Within r2SCAN, Si2C5 [Pna2_1] is found to have a hydrostatic piezoelectric strain constant of 24.5 pC/N, a minimum principal converse piezoelectric coefficient d with the field along the polar axis of 3.2 pC/N, a max. piezoelectric shear coefficient d_shear of 17.9 pC/N and a maximum thickness-shear electromechanical coupling coefficient k² of 7.3 %.
AlO2H [R3m] was studied in r2SCAN, where its hydrostatic piezoelectric strain constant equals 17.2 pC/N, its minimum principal converse piezoelectric coefficient d with the field along the polar axis equals 1.1 pC/N, its max. piezoelectric shear coefficient d_shear equals 11.0 pC/N and its maximum thickness-shear electromechanical coupling coefficient k² equals 23.1 %.
Within r2SCAN, CuCaLiGeS4 [Pc] is found to have a hydrostatic piezoelectric strain constant of 5.3 pC/N, a max. piezoelectric shear coefficient d_shear of 39.8 pC/N, a maximum thickness-shear electromechanical coupling coefficient k² of 19.7 % and a sensor FOM (clamped thin film) of 10.8 GV/m.
GaLaN2 [Pna2_1] was studied in r2SCAN, where its hydrostatic piezoelectric strain constant equals 2.4 pC/N, its minimum principal converse piezoelectric coefficient d with the field along the polar axis equals -12.9 pC/N, its max. piezoelectric shear coefficient d_shear equals 22.7 pC/N and its maximum thickness-shear electromechanical coupling coefficient k² equals 9.4 %.
Within r2SCAN, TiBiF7 [P2_1] is found to have a hydrostatic piezoelectric strain constant of 10.3 pC/N, a minimum principal converse piezoelectric coefficient d with the field along the polar axis of -2.5 pC/N, a max. piezoelectric shear coefficient d_shear of 15.8 pC/N and a maximum thickness-shear electromechanical coupling coefficient k² of 6.4 %.
Within r2SCAN, SiO2 [R32] is found to have a hydrostatic piezoelectric strain constant of 0.0 pC/N, a max. piezoelectric shear coefficient d_shear of 1.8 pC/N and a maximum thickness-shear electromechanical coupling coefficient k² of 0.2 %.
TiAl2MgN4 [Pmn2_1] was studied in r2SCAN, where its hydrostatic piezoelectric strain constant equals 2.9 pC/N, its minimum principal converse piezoelectric coefficient d with the field along the polar axis equals -4.8 pC/N, its max. piezoelectric shear coefficient d_shear equals 12.6 pC/N and its maximum thickness-shear electromechanical coupling coefficient k² equals 10.8 %.
NbRbO3 [P4mm] was studied in r2SCAN, where its hydrostatic piezoelectric strain constant equals 21.1 pC/N, its minimum principal converse piezoelectric coefficient d with the field along the polar axis equals -6.2 pC/N, its max. piezoelectric shear coefficient d_shear equals 39.4 pC/N and its maximum thickness-shear electromechanical coupling coefficient k² equals 12.6 %.
Within r2SCAN, CaSiN2 [Pna21] is found to have a hydrostatic piezoelectric strain constant of 2.1 pC/N, a minimum principal converse piezoelectric coefficient d with the field along the polar axis of -7.1 pC/N, a max. piezoelectric shear coefficient d_shear of 14.9 pC/N, a maximum thickness-shear electromechanical coupling coefficient k² of 8.2 % and a sensor FOM (clamped thin film) of 11.4 GV/m.
K2NaSbSeS3 [P21] was studied in r2SCAN+rVV10, where its hydrostatic piezoelectric strain constant equals 1.0 pC/N, its minimum principal converse piezoelectric coefficient d with the field along the polar axis equals -13.2 pC/N, its max. piezoelectric shear coefficient d_shear equals 52.6 pC/N and its maximum thickness-shear electromechanical coupling coefficient k² equals 19.3 %.
Within r2SCAN, Nb4Ti4Ba4KRb3O24 [P3m1] is found to have a hydrostatic piezoelectric strain constant of 22.3 pC/N, a minimum principal converse piezoelectric coefficient d with the field along the polar axis of 4.6 pC/N, a max. piezoelectric shear coefficient d_shear of 53.6 pC/N and a maximum thickness-shear electromechanical coupling coefficient k² of 27.6 %.
Within r2SCAN, ZnMg2S3 [Cmc2_1] is found to have a hydrostatic piezoelectric strain constant of 0.3 pC/N, a minimum principal converse piezoelectric coefficient d with the field along the polar axis of -4.0 pC/N, a max. piezoelectric shear coefficient d_shear of 10.9 pC/N, a maximum thickness-shear electromechanical coupling coefficient k² of 5.1 % and a sensor FOM (clamped thin film) of 6.6 GV/m.